Calculated properties

Crystal & Case & Theory & Remark & Result \\
\hline
monoclinic gallia & magnesium dopant on a gallium site neighboring a carbon dopant on an oxygen site, charge-state-specific ground-state geometry & DD-r2SCAN & the pair may not be bound; its two charges lie on unlike sites or axes; not checked against measurements & transition level above valence band (-1/-2) 4.41 eV; pressure coefficient of the transition level's height above the valence band (-1/-2) 27 meV/GPa; pressure coefficient of the transition level's depth below the conduction band (-1/-2) 18 meV/GPa \\
c-CH(O)CHCHCHCH/Cu(111) & - & r2SCAN+rVV10//rev-vdW-DF2 & the same calculation in rev-vdW-DF2 missed its lab check & formation energy (against H2O(g), CH4(g) and H2(g)) 6.85 eV \\
w-aluminum nitride & phosphorus dopant on an aluminum site, charge -2, atom: P with 2 N at 1.84 to 1.85 Å and 2 Al at 2.54 Å, part of the defect & r²SCAN & - & Bader charge of P (ground state) 0.45 e \\
InGaZnO$_4$ in a low-density amorphous state at 5.24 g/cm³ & O atom (neighbours Ga at 1.84 Å (which has 4 O), Ga at 1.85 Å (4 O), In at 2.16 Å (5 O); 2.94 Å from the defect) at an O vacancy (charge 0; the missing O was bonded to 2 Ga and 1 Zn; nearest metals Zn at 1.4 Å, Ga at 1.7 Å, Ga at 2.8 Å, Ga at 3.6 Å and In at 3.7 Å) & LAK ΔSCF on r2SCAN geometries & not checked against measurements; a learned potential made the glass & core-level O 1s binding-energy shift (relative to its element's mean in the defect-free film) 0.68 eV \\
the third transition state in the aqueous cleavage of the In-O bond of In(OH)2(H2O)-OIn(OH)2(H2O) (a cluster model of In2O3) by H2PO4⁻ & 3 further explicit waters, etchant at 1 mol/L, a path on which the metal first binds the new group; at this point: In-O breaks & ωB97M-V/SMD//B3LYP-D4 & - & In-O Wiberg bond order (bond to the leaving group) 0.08; intrinsic atomic orbital charge on the central In 1.57 e; intrinsic atomic orbital charge on the leaving O -0.91 e \\
clean Si(001)-2×1, strained by +3.0% in its plane, with its top layer of Bi & reaction 2 Bi (top layer) → Bi2(g) + a dimer vacancy (desorption of a group V dimer) at the two atoms of one dimer (bare Bi and bare Bi), A = 2.51 nm² per surface cell & ωB97M-V//r2SCAN+rVV10 & not checked against measurements; for the first to leave a perfect terrace & reaction energy (to the separated products) 5.72 eV \\
OH-terminated α-cristobalite SiO$_2$(101) bearing 4.9 single Si–OH groups per square nanometer & C atom (in C16H41N4Nb; bonded to 3 H and C; one of 9 alike) of reacted Nb(NtBu)(NEt2)3 (turned into C16H41N4Nb (with H2 from the slab, on O)), adsorbed at a surface density of 0.61 × 10¹⁴ per cm² & r2SCAN ΔSCF on r2SCAN+rVV10 geometries & its lab check passed, but had no case like this; other products may be lower & core-level C 1s binding energy (from the vacuum level of the adsorbate-free surface, calibrated to one measured line) 290.62 eV \\
the reaction Ru(MeCp)2* → Ru(MeCp)* + (MeCp)* on Ru(0001) & - & RPBE//rev-vdW-DF2 & the saddle is mainly another motion than the bond's breaking; the reactant is unbound in this method, so this means little & activation barrier from the adsorbed reactant 1.43 eV \\
loss of one H atom from adsorbed SiH$_3$F to the surface, forming SiH$_2$F* and H*, on Si-terminated CoSi$_2$(111) & - & r2SCAN+rVV10//rev-vdW-DF2 & not checked against measurements & reaction energy (each species adsorbed separately) -1.28 eV \\
amorphous In$_2$O$_3$ & O atom (bonded to 3 In at 2.10 to 2.19 Å), pristine, quenched model 4 & HSE06 on r2SCAN geometries & such values missed their lab check; a learned potential made the glass & quadrupole coupling C_Q of ¹⁷O 4.90 MHz \\
gaseous Hf(OH)2 & - & ωB97M-V//PBE0-D3(BJ) & - & ground-state spin multiplicity 1 \\
O-covered Mo(110) (0.50 ML, threefold sites, 2×1) & surface O atom (bonded to 3 Mo, and to Ta of the adsorbate; 0.3 Å above the adsorbate-free surface's top heavy atom) beside intact adsorbed TaCl5, adsorbed at a surface density of 0.89 × 10¹⁴ per cm² & RPBE ΔSCF on r2SCAN+rVV10 geometries & its lab check passed, but had no case like this; at best metastable, as a reacted form is lower & core-level O 1s binding energy (from the Fermi level, calibrated to one measured line) 531.31 eV \\